When the point defect F_O in Ba4RhSbO8 (Cmmm) (Wyckoff position 4i (0, 0.16, 0), at the chemical potential limit that most favours the defect) is calculated with r2SCAN with HSE06 band edges (remark: further charges may be stable), the formation energy (charge +1, Fermi level at VBM) is -0.60 eV. When the point defect P_C in LiCa2C3H (P4/mbm) (4g (0.36, 0.86, 0), in the defect's most favourable growth limit) is calculated with r2SCAN with HSE06 band edges, the formation energy (charge +1, Fermi level at VBM) is 1.58 eV and the formation energy (charge -1, Fermi level at VBM) is 3.16 eV. When Sn on In's site in Ag2In2SeS3 (C2) (in the growth that favours it most) is calculated with r2SCAN+rVV10 with HSE06 band edges (remark: further charges may be stable), the formation energy (charge +1, Fermi level at VBM) is -0.37 eV and the formation energy (charge -1, Fermi level at VBM) is 2.44 eV. We ran r2SCAN+rVV10 with HSE06 band edges on O on P's site in In4AsP3 (Amm2) (site 4d at 0 0.25 0.62, in the growth that favours it most) and found that its formation energy (charge +1, Fermi level at VBM) is 0.95 eV, its formation energy (charge 0, Fermi level at VBM) is 1.84 eV and its formation energy (charge -1, Fermi level at VBM) is 3.00 eV. We ran r2SCAN with HSE06 band edges on the point defect Ca_i in α-calcium metasilicate (C2/c) (growth conditions most conducive to defect formation) (remark: further charges may be stable) and found that its formation energy (charge +2, Fermi level at VBM) is -5.89 eV. We ran r2SCAN with HSE06 band edges on the point defect Cl_O in alpha-gallium orthophosphate (Wyckoff position 6c at (0.13, 0.73, 0.8), growth conditions giving the defect its lowest formation energy) and found that its formation energy (charge +1, Fermi level at VBM) is -2.36 eV, its formation energy (charge 0, Fermi level at VBM) is 2.84 eV and its formation energy (charge -1, Fermi level at VBM) is 7.31 eV. We ran r2SCAN with HSE06 band edges on the point defect H_i in Cu2SiSe3 (Cc) (growth conditions most conducive to defect formation) and found that its formation energy (charge +1, Fermi level at VBM) is 1.22 eV and its formation energy (charge -1, Fermi level at VBM) is 2.08 eV. When interstitial H in CuAu-I ordered InGaAs2 (P-4m2) (in the growth that favours it most) is calculated with r2SCAN+rVV10 with HSE06 band edges (remark: further charges may be stable), the formation energy (charge +1, Fermi level at VBM) is 1.39 eV and the formation energy (charge -1, Fermi level at VBM) is 2.75 eV. We ran r2SCAN with HSE06 band edges on the point defect Mg_Cu in wurtzite-stannite CCdTS (growth conditions most conducive to defect formation) and found that its formation energy (charge +1, Fermi level at VBM) is -0.21 eV, its formation energy (charge 0, Fermi level at VBM) is 0.91 eV and its formation energy (charge -1, Fermi level at VBM) is 2.31 eV. When the point defect V_Ag in AgZn3GaS5 (P1) (Wyckoff 1a (0.5, 0.13, 0.4), at the chemical potential limit that most favors the defect) is calculated with r2SCAN with HSE06 band edges (remark: further charges may be stable), the formation energy (charge +1, Fermi level at VBM) is 1.98 eV, the formation energy (charge 0, Fermi level at VBM) is 1.23 eV and the formation energy (charge -1, Fermi level at VBM) is 1.55 eV. When interstitial O in Sr7Hf(BO3)6 (R-3) (in the growth that favours it most) is calculated with r2SCAN with HSE06 band edges (remark: further charges may be stable), the formation energy (charge 0, Fermi level at VBM) is 2.31 eV, the formation energy (charge -1, Fermi level at VBM) is 4.51 eV and the formation energy (charge -2, Fermi level at VBM) is 7.19 eV. When the point defect Ho_Ca in Ca3SiO (Imma) (crystallographic site 4e at (0, 0.25, 0.04), synthesis conditions most favoring the defect) is calculated with r2SCAN with HSE06 band edges, the formation energy (charge +1, Fermi level at VBM) is -0.13 eV and the formation energy (charge 0, Fermi level at VBM) is 0.46 eV.